Calculated properties

crystal  symmetry  system  method  remark  result
RbAuCl4  C2/c  electrons  r2SCAN + SOC  The electrons are so heavy that they may hop rather than move in bands, which the calculation assumes  Seebeck coefficient at 900 K (doping 1e+18 per cm³) -806 μV/K; Seebeck coefficient at 900 K (doping 1e+19 per cm³) -607 μV/K; Seebeck coefficient at 900 K (doping 1e+20 per cm³) -408 μV/K; Seebeck coefficient at 900 K (doping 1e+21 per cm³) -203 μV/K
ordered Mg0.25Hg0.5Cd0.25Te  #121  conduction electrons  HSE06 + SOC  -  Seebeck coefficient at 900 K (doping 1e+18 per cm³) -330 μV/K; Seebeck coefficient at 900 K (doping 1e+19 per cm³) -158 μV/K
BaYAgTe3  #63  conduction electrons  HSE06 + SOC  -  Seebeck coefficient at 900 K (doping 1e+18 per cm³) -573 μV/K; Seebeck coefficient at 900 K (doping 1e+19 per cm³) -381 μV/K; Seebeck coefficient at 900 K (doping 1e+20 per cm³) -194 μV/K; Seebeck coefficient at 900 K (doping 1e+21 per cm³) -61 μV/K
MgGa2SnN4  #121  hole transport  r2SCAN + SOC  -  Seebeck coefficient at 900 K (doping 1e+18 per cm³) 801 μV/K; Seebeck coefficient at 900 K (doping 1e+19 per cm³) 603 μV/K; Seebeck coefficient at 900 K (doping 1e+20 per cm³) 406 μV/K; Seebeck coefficient at 900 K (doping 1e+21 per cm³) 215 μV/K